crystal  case  method  remark  result
bond-breaking step MoCl$_{4}$* → MoCl$_{3}$* + chlorine adatom on molybdenum (110) with a preadsorbed NH density of 7.1 nm⁻²  1.12 nm² surface supercell  rev-vdW-DF2  the layer has a lower arrangement that the search missed; the layer rearranges into a higher form than its reference, and a lower one may exist; the search may have missed a lower arrangement of the layer  molybdenum-chlorine distance in the activated complex (bond being broken) 3.19 Å; TS imaginary mode frequency with a frozen slab (absolute value) 50 cm⁻¹
surface reaction MoCl$_{5}$* + SiH$_{3}$* → MoCl$_{4}$* + SiH$_{3}$Cl* on the mixed Mo/Si-terminated (110) surface of tetragonal MoSi$_{2}$  -  rev-vdW-DF2  -  molybdenum-chlorine distance in the activated complex (bond being broken) 3.17 Å; d$_{TS}$(Cl-Si), forming bond 2.87 Å; TS imaginary mode frequency with a frozen slab (absolute value) 85 cm⁻¹; total net Bader charge of the adsorbed species in the TS geometry -1.38 e; ZPE difference between transition state and initial state 0.00 eV